## a-SiO2 surface with an areal OH density of 4.1 × 10¹⁴ cm⁻², reaction (O)2ZrCl2* + H2O → (O)2ZrCl(OH)* + HCl (co-reactant's ligand exchange; following O-H* + ZrCl4 → O-ZrCl3* + HCl and then O-H* + O-ZrCl3* → (O)2ZrCl2* + HCl; the grafted Zr is bonded to two O and one OH of the surface), computational cell spanning 1.45 nm^2
transition-state theory on rev-vdW-DF2//r²SCAN+rVV10 results
remark: r2SCAN+rVV10 missed its lab check on barriers; one patch of a glass that a learned potential made; the products lie above the transition state
log10 of the rate constant (s⁻¹) for reaction from the adsorbed state at 400 °C: 6.3